Computed values

| Compound | System | Method | Remark | Result |
|---|---|---|---|---|
| amorphous 1:4:1 indium-gallium-zinc oxide | Ga atom (neighbours O at 1.85, 1.88, 1.89 and 1.96 Å; nearest metal Ga at 2.93 Å; 5.03 Å from the defect) at an O vacancy holding two H (charge +1; as H2; the missing O was bonded to 3 Ga; nearest metals Ga at 1.9 Å, Ga at 2.4 Å, Ga at 2.8 Å, Ga at 3.0 Å and Ga at 3.2 Å) | r²SCAN | a learned potential made the glass; this form is never the stable one in HSE06 | s-projected atomic spin population (PAW sphere) 0.003 electrons; p-orbital spin population in the atom's PAW sphere 0.002 electrons; d-orbital spin population in the atom's PAW sphere 0.000 electrons |
| gas-phase reaction Si(CH3)3(N(CH3)2) + Si(OH)(OSiH3)3 → Si(CH3)3(OSi(OSiH3)3) + HN(CH3)2 | second reactant: a molecular model of a lone silanol; surface modeled: silica | PW6B95-D3(BJ)//ωB97X-D3(BJ) | not checked against measurements | Δ‡H at 298 K (singlet PES, referenced to separated reactants) 16.2 kJ mol⁻¹ |
| surface reaction Rh(C2H5)Cl2(ads) + H(ads) → RhCl2(ads) + C2H6(ads) on Rh(111) | - | rev-vdW-DF2 | this method puts whole depositions too far uphill | energy of reaction with all species adsorbed separately -0.05 eV |
| InGaZnO4 in the amorphous state | In atom (bonded to 6 O; 2.97 Å from the defect) at interstitial H (charge -1; as H on metal; nearest metals Ga at 1.8 Å, In at 2.0 Å, Ga at 2.9 Å, In at 2.9 Å and In at 3.0 Å) | HSE06 on r2SCAN geometries | such values missed their lab check, which had only other elements; a learned potential made the glass; usually not the lowest form at this charge | indium-115 quadrupolar coupling C_Q -141 MHz |
| H2S/wz-ZnO(10-10) (clean) | coverage 0.75 per nm², reacted: split into SH (on Zn) and H (on O), 1 S-H bond opened | RPBE-D3//r2SCAN+rVV10 | not checked against measurements | reaction energy for chemisorption from the gas, with reaction at the surface (negative = exothermic) -2.00 eV |
| wurtzite ZnO alloyed with Mg at 50% of the cation sites | (0001) film at -2% biaxial strain, one quasi-random Zn24Mg24O48 cell, uniform polarization reversal through the layered hexagonal structure | r2SCAN+rVV10 | not checked against measurements | ferroelectric switching barrier 303.1 meV per formula unit; energy difference between the reversed and initial states at fixed dopant positions 0.0 meV per formula unit |
| gaseous Hf(NEt2)2 | name: bis(diethylamido)hafnium | ωB97M-V//ωB97X-D3(BJ) | not checked against measurements; more diffuse functions might bind the anion more | EA_ad 0.03 eV; VDE of the anion 0.18 eV |
| reaction Ru(EtCp)2* + O* → Ru(cyclo[C(CHCH3)CHCHCHCH])(EtCp)* + OH* on Ru(0001) | - | RPBE//rev-vdW-DF2 | this method puts whole depositions too far uphill | energy of reaction with all species adsorbed separately -0.23 eV |